r2SCAN + spin-orbit coupling predicts that BaScS2F (space group P4/mmm) has a SOC-induced valence-band spin splitting of 0.00 meV, a linear spin-splitting coefficient for holes of 0.00 eV Å, a conduction-band spin splitting of 0.00 meV and a conduction-band spin-splitting coefficient α of 0.00 eV Å.
r2SCAN + spin-orbit coupling predicts that K5OI2Br (space group Immm) has a SOC-induced valence-band spin splitting of 0.00 meV, a linear spin-splitting coefficient for holes of 0.00 eV Å, a conduction-band spin splitting of 0.00 meV and a conduction-band spin-splitting coefficient α of 0.00 eV Å.
r2SCAN + spin-orbit coupling predicts that strontium tin sulfide (Sr2SnS5) (space group P21212) has a SOC-induced valence-band spin splitting of 1 meV and a conduction-band spin splitting of 0.00 meV.
r2SCAN + spin-orbit coupling predicts that TlCaO2Cl (space group P21/m) has a SOC-induced valence-band spin splitting of 0.00 meV, a linear spin-splitting coefficient for holes of 0.00 eV Å, a conduction-band spin splitting of 0.00 meV and a conduction-band spin-splitting coefficient α of 0.00 eV Å.
r2SCAN + spin-orbit coupling gives Na2TlGaBr4 (space group P2/m) a SOC-induced valence-band spin splitting of 0.00 meV, a linear spin-splitting coefficient for holes of 0.00 eV Å, a conduction-band spin splitting of 0.00 meV and a conduction-band spin-splitting coefficient α of 0.00 eV Å.
r2SCAN + spin-orbit coupling predicts that RbLuCdSe3 (space group Cmcm) has a SOC-induced valence-band spin splitting of 0.00 meV, a linear spin-splitting coefficient for holes of 0.00 eV Å, a conduction-band spin splitting of 0.00 meV and a conduction-band spin-splitting coefficient α of 0.00 eV Å.
r2SCAN + spin-orbit coupling gives Ca6N3HCl2 (space group P-3m1) a SOC-induced valence-band spin splitting of 0.00 meV, a linear spin-splitting coefficient for holes of 0.00 eV Å, a conduction-band spin splitting of 0.00 meV and a conduction-band spin-splitting coefficient α of 0.00 eV Å.
r2SCAN + spin-orbit coupling gives C2H8N10O2 (space group P21/c) a SOC-induced valence-band spin splitting of 0.00 meV, a linear spin-splitting coefficient for holes of 0.00 eV Å, a conduction-band spin splitting of 0.00 meV and a conduction-band spin-splitting coefficient α of 0.00 eV Å.
r2SCAN + spin-orbit coupling gives potassium protactinium sulfide (K5PaS5) (space group C2/m) a SOC-induced valence-band spin splitting of 0.00 meV, a linear spin-splitting coefficient for holes of 0.00 eV Å, a conduction-band spin splitting of 0.00 meV and a conduction-band spin-splitting coefficient α of 0.00 eV Å.
r2SCAN + spin-orbit coupling gives RbBe2B2O4(BO3) (space group Pmn21) a SOC-induced valence-band spin splitting of 1 meV and a conduction-band spin splitting of 0.00 meV.
r2SCAN + spin-orbit coupling predicts that C24H22Cl6N6O4Zn (space group C2) has a SOC-induced valence-band spin splitting of 8 meV and a conduction-band spin splitting of 0.00 meV.
r2SCAN + spin-orbit coupling predicts that CsZn4Sb3O12 (space group R3) has a SOC-induced valence-band spin splitting of 0.00 meV and a conduction-band spin splitting of 0.00 meV.
r2SCAN + spin-orbit coupling predicts that ordered K0.5Li0.5YCl4 (space group P2/m) has a SOC-induced valence-band spin splitting of 0.00 meV, a linear spin-splitting coefficient for holes of 0.00 eV Å, a conduction-band spin splitting of 0.00 meV and a conduction-band spin-splitting coefficient α of 0.00 eV Å.
r2SCAN + spin-orbit coupling predicts that lithium manganese nitride (Li5MnN4) (space group Pmmn) has a SOC-induced valence-band spin splitting of 0.00 meV, a linear spin-splitting coefficient for holes of 0.00 eV Å, a conduction-band spin splitting of 0.00 meV and a conduction-band spin-splitting coefficient α of 0.00 eV Å.
r2SCAN + spin-orbit coupling predicts that barium zirconium chloride (BaZrCl6) (space group C2/c) has a SOC-induced valence-band spin splitting of 0.00 meV, a linear spin-splitting coefficient for holes of 0.00 eV Å, a conduction-band spin splitting of 0.00 meV and a conduction-band spin-splitting coefficient α of 0.00 eV Å.
r2SCAN + spin-orbit coupling gives HfAt2O7 (space group Cmcm) a SOC-induced valence-band spin splitting of 0.00 meV, a linear spin-splitting coefficient for holes of 0.00 eV Å, a conduction-band spin splitting of 0.00 meV and a conduction-band spin-splitting coefficient α of 0.00 eV Å.
r2SCAN + spin-orbit coupling predicts that ordered Zr0.75Ti0.25Se2 (space group R-3m) has a SOC-induced valence-band spin splitting of 0.00 meV, a linear spin-splitting coefficient for holes of 0.00 eV Å, a conduction-band spin splitting of 0.00 meV and a conduction-band spin-splitting coefficient α of 0.00 eV Å.
r2SCAN + spin-orbit coupling predicts that tetragonal double perovskite Cs2AgAuCl6 has a SOC-induced valence-band spin splitting of 0.00 meV, a linear spin-splitting coefficient for holes of 0.00 eV Å, a conduction-band spin splitting of 0.00 meV and a conduction-band spin-splitting coefficient α of 0.00 eV Å.
r2SCAN + spin-orbit coupling gives GaHTe (space group Cm) a SOC-induced valence-band spin splitting of 0.00 meV, a conduction-band spin splitting of 35 meV and a conduction-band spin-splitting coefficient α of 0.82 eV Å.
r2SCAN + spin-orbit coupling gives C6H4N2O7U (space group C2) a SOC-induced valence-band spin splitting of 53 meV, a linear spin-splitting coefficient for holes of 0.15 eV Å and a conduction-band spin splitting of 15 meV.
r2SCAN + spin-orbit coupling predicts that RbGeH2 (space group C2) has a SOC-induced valence-band spin splitting of 0.00 meV, a linear spin-splitting coefficient for holes of 0.08 eV Å and a conduction-band spin splitting of 12 meV.
r2SCAN + spin-orbit coupling predicts that ordered Rb0.5Li0.5NO3 (space group C2/c) has a SOC-induced valence-band spin splitting of 0.00 meV, a linear spin-splitting coefficient for holes of 0.00 eV Å, a conduction-band spin splitting of 0.00 meV and a conduction-band spin-splitting coefficient α of 0.00 eV Å.
r2SCAN + spin-orbit coupling predicts that strontium titanium oxide (space group P4mm) has a SOC-induced valence-band spin splitting of 0.00 meV and a conduction-band spin splitting of 0.00 meV.
r2SCAN + spin-orbit coupling predicts that Rb2Te5 (space group C2/m) has a SOC-induced valence-band spin splitting of 0.00 meV, a linear spin-splitting coefficient for holes of 0.00 eV Å, a conduction-band spin splitting of 0.00 meV and a conduction-band spin-splitting coefficient α of 0.00 eV Å.
r2SCAN + spin-orbit coupling gives CaTi(PO4)2 (space group P-3m1) a SOC-induced valence-band spin splitting of 0.00 meV, a linear spin-splitting coefficient for holes of 0.00 eV Å, a conduction-band spin splitting of 0.00 meV and a conduction-band spin-splitting coefficient α of 0.00 eV Å.
r2SCAN + spin-orbit coupling gives C9H8ClN9O6 (space group P-1) a SOC-induced valence-band spin splitting of 0.00 meV, a linear spin-splitting coefficient for holes of 0.00 eV Å, a conduction-band spin splitting of 0.00 meV and a conduction-band spin-splitting coefficient α of 0.00 eV Å.
r2SCAN + spin-orbit coupling gives Li4PdP2S8 (space group P-1) a SOC-induced valence-band spin splitting of 0.00 meV, a linear spin-splitting coefficient for holes of 0.00 eV Å, a conduction-band spin splitting of 0.00 meV and a conduction-band spin-splitting coefficient α of 0.00 eV Å.
r2SCAN + spin-orbit coupling predicts that Ag3BiS3 (space group R3c) has a SOC-induced valence-band spin splitting of 0.00 meV, a linear spin-splitting coefficient for holes of 0.09 eV Å and a conduction-band spin splitting of 390 meV.
r2SCAN + spin-orbit coupling predicts that sodium silver bromide (Na3AgBr4) (space group Pm-3m) has a SOC-induced valence-band spin splitting of 0.00 meV, a linear spin-splitting coefficient for holes of 0.00 eV Å, a conduction-band spin splitting of 0.00 meV and a conduction-band spin-splitting coefficient α of 0.00 eV Å.
r2SCAN + spin-orbit coupling predicts that barium lanthanum titanium oxide (Ba2La4Ti5O18) (space group R3m) has a SOC-induced valence-band spin splitting of 0.00 meV and a conduction-band spin splitting of 0.00 meV.
r2SCAN + spin-orbit coupling gives radium iridium sulfide (RaIr4S8) (space group C2/m) a SOC-induced valence-band spin splitting of 0.00 meV, a linear spin-splitting coefficient for holes of 0.00 eV Å, a conduction-band spin splitting of 0.00 meV and a conduction-band spin-splitting coefficient α of 0.00 eV Å.
r2SCAN + spin-orbit coupling predicts that rubidium potassium hafnium sulfide (RbKHfS3) (space group C2/c) has a SOC-induced valence-band spin splitting of 0.00 meV, a linear spin-splitting coefficient for holes of 0.00 eV Å, a conduction-band spin splitting of 0.00 meV and a conduction-band spin-splitting coefficient α of 0.00 eV Å.